First-principles data

Al3Nb in I4/mmm, Na at the Nb position, rich limits set by the pure elements or spontaneous vacancies, ignoring other compounds
functional: PBEsol on r²SCAN geometries
remark: not checked against measurements
dissolution energy of Na from bulk Na (Nb-rich): 3.10 eV
dissolution energy of Na from bulk Na (Al-rich): 1.41 eV

GeO2 (amorphous), one H2 molecule, at one cell's lowest site, centred 3.03 Å from the nearest atom of the undisturbed glass, closest contact H to O 2.83 Å
functional: rev-vdW-DF2 on r²SCAN+rVV10 geometries
remark: not checked against measurements; a learned potential made the glass
ΔE_sol (free gas → dissolved state, negative if exothermic): -0.12 eV

CoSi2 in Fm-3m, O interstitial defect, most stable site, O taken from H2O with release of H2
functional: PBEsol on rescaled r²SCAN geometries
remark: not checked against measurements
heat of solution without zero-point correction: 1.64 eV
energy of solution corrected for zero-point vibrations using r2SCAN frequencies: 1.41 eV

RuSi in Pm-3m, Ni at the Ru position
functional: PBEsol on r²SCAN geometries
remark: not checked against measurements
solution energy of Ni relative to bulk Ni and bulk Ru: 1.37 eV

Ni3Si in Pm-3m, Br trapped at a vacancy of Si, Br next to 12 Ni, including the vacancy's formation, Br taken from HBr with release of H2, removed Si referred to the pure element
functional: RPBE on rescaled r²SCAN geometries
remark: not checked against measurements
heat of solution without zero-point correction: 5.24 eV
energy of solution corrected for zero-point vibrations using r2SCAN frequencies: 5.24 eV

Ta in Im-3m, Ir interstitial defect
functional: optB86b-vdW on r²SCAN geometries
remark: not checked against measurements
Ir defect formation energy (reference: elemental bulk Ir): 2.88 eV

CTa in Fm-3m, Sb at the C position, rich limits set by the pure elements or spontaneous vacancies, ignoring other compounds
functional: PBEsol on r²SCAN geometries
remark: not checked against measurements; may not be converged with the cell's size
dissolution energy of Sb from bulk Sb (Ta-rich): 7.74 eV
dissolution energy of Sb from bulk Sb (C-rich): 8.17 eV

AlNi in Pm-3m, I interstitial defect, most stable site, I taken from I2 gas
functional: r²SCAN+rVV10 on rescaled r²SCAN geometries
remark: not checked against measurements; the lowest interstitial has a host atom off its site, which may take a high barrier to reach; the small cell strains the interstitial, raising its energy
heat of solution without zero-point correction: 9.82 eV
energy of solution corrected for zero-point vibrations using r2SCAN frequencies: 9.84 eV

NTi in Fm-3m, Hf at the Ti position, rich limits set by the pure elements or spontaneous vacancies, ignoring other compounds
functional: PBEsol on r²SCAN geometries
remark: not checked against measurements
dissolution energy of Hf from bulk Hf (Ti-rich): -0.67 eV
dissolution energy of Hf from bulk Hf (N-rich): -3.21 eV

Ni2Si in Pnma, Be at the Si position, rich limits set by the pure elements or spontaneous vacancies, ignoring other compounds
functional: r2SCAN meta-GGA
remark: not checked against measurements
dissolution energy of Be from bulk Be (Ni-rich): -1.18 eV
dissolution energy of Be from bulk Be (Si-rich): 0.40 eV

Ir in Fm-3m, Ar trapped at a vacancy, Ar next to 12 Ir, including the vacancy's formation, Ar taken from Ar gas
functional: r²SCAN+rVV10 on rescaled r²SCAN geometries
remark: not checked against measurements
heat of solution without zero-point correction: 8.46 eV
energy of solution corrected for zero-point vibrations using r2SCAN frequencies: 8.49 eV

ZrSi2 in Cmcm, Ta on Zr's site
functional: optB86b-vdW on r²SCAN geometries
remark: not checked against measurements
solution energy of Ta relative to bulk Ta and bulk Zr: 1.35 eV

excess Ni atom in non-crystalline As2Se3, charge +3, Fermi level at mid-gap, mean over cells' lowest sites
functional: r²SCAN+rVV10 on r²SCAN geometries
remark: not checked against measurements; a learned potential made the glass; charge or spin leaves the guest in some cells; the guest binds to a flaw of the glass in some cells
solution energy with respect to elemental bulk Ni: 1.62 eV
solution energy with a gas-phase Ni atom as reference: -3.23 eV

NTi2 in P42/mnm, Ga at the Ti position
functional: PBEsol on r²SCAN geometries
remark: not checked against measurements
solution energy of Ga relative to bulk Ga and bulk Ti: 3.10 eV

CNTi2 in I41/amd, B trapped at a vacancy of C, B next to 6 Ti, including the vacancy's formation, B taken from B2H6 with release of H2, removed C referred to the pure element
functional: r2SCAN meta-GGA
remark: not checked against measurements
heat of solution without zero-point correction: 1.15 eV
ZPE-corrected solution energy: 0.84 eV

As2Se3 (amorphous), one H2 molecule, at one cell's lowest site, centred 3.09 Å from the nearest atom of the undisturbed glass, closest contact H to Se 2.98 Å
functional: r²SCAN+rVV10
remark: not checked against measurements; a learned potential made the glass
ΔE_sol (free gas → dissolved state, negative if exothermic): -0.09 eV
zero-point energy correction to the solution energy: 0.07 eV